FeNiTi2O6 (space group #146), +2% biaxial strain in the (0001) plane; HSE06 hybrid DFT; largest spin moment on one atom: 3.690 μB
Mn6SnGeC2 (space group #123); r2SCAN meta-GGA; largest spin moment on one atom: 2.862 μB
VSnS4 (space group #156), +1% biaxial strain in the (0001) plane; DFT-LDA; largest spin moment on one atom: 1.019 μB
K3PtFeO4 (space group #63); r2SCAN meta-GGA; largest spin moment on one atom: 2.810 μB
V2CrCo6Ni3 (space group #166); DFT (PBE); largest spin moment on one atom: 1.520 μB
Ti3Nb2Mn7 (space group #164); DFT (PBE); largest spin moment on one atom: 0.720 μB
Na5CoSO2 (space group #123); PBE+U; largest spin moment on one atom: 1.925 μB
Li2MnF6 (space group P-3m1); DFT (PBEsol); largest spin moment on one atom: 2.390 μB